{"compound": "cubic BaRhAs", "space_group": "No. 198", "method": "r²SCAN+rVV10", "density [g/cm³]": 7.09, "energy above competing phases [meV/atom]": -70, "cohesive energy [eV/atom]": 4.73, "states at Fermi level [per eV per atom]": 0.26}
{"compound": "Ti3MoB4", "space_group": "Pm", "method": "r2SCAN meta-GGA", "shear modulus [GPa]": 205, "Young's modulus [GPa]": 480}
{"compound": "orthorhombic CaFe2O4", "space_group": "No. 63", "method": "r²SCAN+U+rVV10", "formation energy [eV/atom]": -2.19, "measured": "CaFe2O4 (Pnma): formation enthalpy = -363.37 kcal/mol, or -2.251 eV/atom (298 K)"}
{"compound": "tetragonal Mg2Ti2O5Cl2", "space_group": "No. 139", "method": "HSE06 hybrid DFT", "theoretical least direct gap [eV]": 3.89}
{"compound": "orthorhombic Na2O2(011) surface", "space_group": "No. 71", "method": "r2SCAN meta-GGA", "surface energy [J/m2]": 0.36}
{"compound": "α-LiAlO2", "space_group": "R-3m", "system": "(10-17) surface", "method": "r²SCAN+rVV10", "surface energy [J/m2]": 1.44}
{"compound": "monoclinic K2(NO2)(NO3)", "space_group": "No. 8", "method": "r²SCAN+rVV10", "volume [Å³/atom]": 15.3}
{"compound": "cubic Li2MgGe", "space_group": "No. 216", "method": "r²SCAN+rVV10", "density [g/cm³]": 2.82, "energy above competing phases [meV/atom]": 18, "cohesive energy [eV/atom]": 2.65}
{"compound": "DyPt3Si2", "space_group": "Imma", "method": "r2SCAN meta-GGA", "bulk modulus [GPa]": 173}
{"compound": "monoclinic Bi2MgO4", "space_group": "No. 12", "method": "r2SCAN meta-GGA", "electronic permittivity by r2SCAN": 4.85}
{"compound": "rhombohedral Sc3SbSe2", "space_group": "No. 166", "method": "r2SCAN meta-GGA", "volume [Å³/atom]": 22.4}
{"compound": "CdGaPS", "space_group": "R3m", "method": "HSE06 with spin-orbit coupling where it matters, averaged at 300 K, over all directions", "mean hole mass in HSE06 [mₑ]": 0.56}
{"compound": "orthorhombic CdIn2GeN4", "space_group": "No. 31", "method": "HSE06 hybrid DFT", "theoretical band gap [eV]": 1.40}
{"compound": "chalcopyrite ZnSnAs2", "space_group": "I-42d", "system": "(110) surface", "method": "r2SCAN meta-GGA", "ionization potential [eV]": 5.07}
{"compound": "Sc4GeTe4", "space_group": "C2/m", "method": "r²SCAN+rVV10", "volume [Å³/atom]": 26.5}
{"compound": "trigonal TiMnAs2", "space_group": "No. 164", "method": "r2SCAN meta-GGA", "volume [Å³/atom]": 17.4}
{"compound": "hexagonal UCoGa", "space_group": "No. 189", "method": "r2SCAN meta-GGA", "volume [Å³/atom]": 16.6}
{"compound": "alpha-LiPrW2O8", "method": "r2SCAN meta-GGA", "elongation of the equilibrium shape": 1.154, "flatness of the equilibrium shape": 1.17, "share of the equilibrium shape on its main form of face [%]": 28, "mean surface energy of the equilibrium shape [J/m²]": 0.62, "formation energy of a 5 nm particle [eV per atom]": -2.650, "sphericity of the equilibrium shape": 0.88}
{"compound": "tetragonal YPd2O4", "space_group": "No. 88", "method": "r2SCAN meta-GGA", "bulk modulus [GPa]": 175}
{"compound": "orthorhombic Nb5Si4", "space_group": "No. 62", "method": "r2SCAN meta-GGA", "mean surface energy of the equilibrium shape [J/m²]": 1.98, "share of the equilibrium shape on its main form of face [%]": 14.5, "flatness of the equilibrium shape": 1.07, "elongation of the equilibrium shape": 1.02, "sphericity of the equilibrium shape": 0.96, "formation energy of a 5 nm particle [eV per atom]": -0.406}
{"compound": "SrLa2Co3O9", "space_group": "P-1", "method": "r2SCAN meta-GGA", "shear modulus [GPa]": 70, "Young's modulus [GPa]": 185}
{"compound": "triclinic V9Te8", "space_group": "No. 1", "method": "r2SCAN meta-GGA", "largest atomic moment [μB]": 2.10, "magnetisation [T]": 0.00}
{"compound": "tetragonal Ti3Tc2Al", "space_group": "No. 123", "method": "r2SCAN meta-GGA", "shear modulus [GPa]": 78, "Young's modulus [GPa]": 203}
{"compound": "tetragonal Rb2BaTa2O7(001) surface", "space_group": "No. 139", "method": "DFT-LDA", "surface energy [J/m2]": 0.22}
{"compound": "ZnGeTeO6", "space_group": "P42nm", "system": "(100) surface", "method": "r2SCAN meta-GGA", "surface energy [J/m2]": 1.12}
{"compound": "tetragonal Be2SnGeP4", "space_group": "No. 82", "method": "derived from a search for surface states (r²SCAN)", "remark": "may differ on a face or cut of like energy", "share of the crystal's semilocal gap that the face keeps [%]": 52}
{"compound": "monoclinic Ag2MgSiSe3S", "space_group": "No. 8", "method": "r2SCAN meta-GGA", "formation energy [eV/atom]": -0.64}
{"compound": "rhombohedral MgTlAs", "space_group": "No. 166", "method": "optB86b-vdW", "magnetic moment [μB/atom]": 0.00}
{"compound": "tetragonal Y2FeAl4Ge2", "space_group": "No. 139", "method": "r2SCAN meta-GGA", "shear modulus [GPa]": 65, "Young's modulus [GPa]": 158}
{"compound": "orthorhombic Tl3TaSe2S2", "space_group": "No. 42", "method": "r2SCAN meta-GGA", "magnetic moment [μB/atom]": 0.00}
{"compound": "rhombohedral MgZrO3", "space_group": "No. 161", "method": "r2SCAN meta-GGA", "volume [Å³/atom]": 11.5}
{"compound": "H-type La2Si2O7", "system": "Mg_i", "method": "r2SCAN meta-GGA", "binding energy of one added Mg atom [eV]": -3.34, "voltage for one added Mg atom [V]": -1.67, "volume that one added Mg atom takes up [Å³]": 8.5, "change of the cell's net moment with one Mg atom added [μB]": 2}